DFT results

At the DFT-LDA level, HfTi2SSe5 in #156 (remark: doubtful: it includes the strain energy of another functional's geometry) shows a formation energy per atom of -1.2 eV/atom.

According to MACE-MPA-0 (machine-learned potential), CaI2 in P-62m has a formation energy per atom of -1.6 eV/atom. Measurements on CaI2 (P-3m1) find a formation enthalpy of -533.5 kJ/mol (single crystal, 298 K).

According to BLYP, BaZrAg in P4/nmm (remark: doubtful: it relaxed to a cell whose proportions differ from the given one's by over 8%) has a formation energy per atom of 0.0 eV/atom.

At the MS-B86bl level, ScTaN2O in #26 (remark: doubtful: it includes the strain energy of another functional's geometry) shows a formation energy per atom of -1.7 eV/atom.

According to PET-OMat-S+D3(BJ) (machine-learned potential), In4PAsSb2 in R3m has a formation energy per atom of -0.1 eV/atom.

According to SevenNet-l3i5 (machine-learned potential), SrPdCd in #187 has a formation energy per atom of -0.5 eV/atom.

According to PBEsol+D3, CaAlLaGa in #216 has a formation energy per atom of -0.4 eV/atom.

According to DFT (PBEsol), ScRu3C in #221 has a formation energy per atom of -0.3 eV/atom.

At the r2SCAN meta-GGA level, ScBi2SbS6 in P1 shows a formation energy per atom of -0.8 eV/atom.

According to SCAN+rVV10, ordered K0.75Rb0.25I in #65 (remark: doubtful: it includes the strain energy of another functional's geometry) has a formation energy per atom of -1.9 eV/atom.

At the DFT-LDA level, ScNiCu in #74 (remark: doubtful: it includes the strain energy of another functional's geometry) shows a formation energy per atom of -0.4 eV/atom.

At the r2SCAN meta-GGA level, Zr3O2S in #194 shows a formation energy per atom of -2.2 eV/atom.

According to r2SCAN meta-GGA, Cd2Sn2S3Se in R3m has a formation energy per atom of -0.6 eV/atom.

According to DFT (PBEsol), Rh2CuSi2 in P4/mbm has a formation energy per atom of -0.6 eV/atom.

According to DFT (PBEsol), BaLiIn3 in I-4m2 has a formation energy per atom of -0.4 eV/atom.

At the r2SCAN meta-GGA level, InPS2Se2 in P1 shows a formation energy per atom of -0.4 eV/atom.